First-principles data

Calculations on strontium calcium vanadium oxide (SrCaV$_{2}$O$_{6}$) (No. 225) with r2SCAN yield a K$_{0}$ of 201 GPa. With r²SCAN+rVV10, we obtain for thallium silver telluride (TlAgTe) (No. 62) a K$_{0}$ of 44 GPa. When CaGeO3 (Pnma) is measured, the bulk modulus is 194 GPa (GdFeO3-type perovskite, isothermal, from high-pressure compression). With r2SCAN, we obtain for orthorhombic CaGeO$_{3}$ perovskite a K$_{0}$ of 199 GPa. Calculations on lithium molybdenum oxide (LiMoO$_{2}$) (No. 12) with r²SCAN+U yield a K$_{0}$ of 108 GPa. With r2SCAN, we obtain for strontium palladium gold antimonide (SrPd$_{2}$AuSb) (No. 129) a K$_{0}$ of 81 GPa. With r2SCAN, we obtain for monoclinic WReNi2Ir2 (P21/m) a K$_{0}$ of 329 GPa. With r2SCAN, we obtain for intermetallic ZrCoSn (No. 189) (no spin) a K$_{0}$ of 150 GPa. Calculations on Sr2Ag2C12Se3 (P1) with r²SCAN+rVV10 yield a K$_{0}$ of 92 GPa. With PBE, we obtain for aluminum chromium oxide (AlCr$_{2}$O$_{5}$) (No. 15) a K$_{0}$ of 201 GPa. With r2SCAN, we obtain for gadolinium chromium germanide (GdCr$_{3}$Ge$_{2}$) (No. 191) a K$_{0}$ of 87 GPa. With r²SCAN+rVV10, we obtain for mercury cadmium oxide (Hg$_{4}$CdO$_{5}$) (No. 5) a K$_{0}$ of 58 GPa. With r²SCAN+rVV10, we obtain for t-BaSnF4 a K$_{0}$ of 36 GPa. Calculations on thallium copper sulfide (TlCuS) (No. 198) with r²SCAN+rVV10 yield a K$_{0}$ of 59 GPa. Calculations on lithium rhodium phosphide (LiRh$_{6}$P$_{4}$) (No. 187) with r2SCAN yield a K$_{0}$ of 216 GPa. Calculations on Cs$_{3}$Zn$_{4}$Sb$_{5}$O$_{18}$ (No. 150) with r²SCAN+rVV10 yield a K$_{0}$ of 58 GPa. With r2SCAN, we obtain for lithium zinc oxide (Li$_{2}$ZnO$_{2}$) (No. 166) a K$_{0}$ of 63 GPa. Calculations on intermetallic NbRh (No. 123) with PBE yield a K$_{0}$ of 223 GPa. With r2SCAN, we obtain for Pt2WV (I-4m2) (no spin) a K$_{0}$ of 281 GPa. Calculations on uranium cobalt boride (UCo$_{3}$B$_{2}$) (No. 191) with r2SCAN yield a K$_{0}$ of 241 GPa. Calculations on Ni2ErB2 (C2/c) (no spin) with PBE yield a K$_{0}$ of 166 GPa. With r2SCAN, we obtain for BeSO$_{4}$ (No. 82) a K$_{0}$ of 36 GPa. With r2SCAN, we obtain for ytterbium ruthenium phosphide (YbRu$_{2}$P$_{2}$) (No. 139) a K$_{0}$ of 144 GPa. With r2SCAN, we obtain for intermetallic Th$_{2}$Ir$_{2}$In (No. 127) a K$_{0}$ of 132 GPa. With r2SCAN, we obtain for Ba$_{2}$P$_{7}$Br (No. 11) a K$_{0}$ of 31 GPa.